## GeSi2N4 (space group Pm), biaxial ε_∥ = +1.6%, (001) plane
PET-MAD-S 1.6 (machine-learned potential) results
atomic volume: 11.2 Å3/atom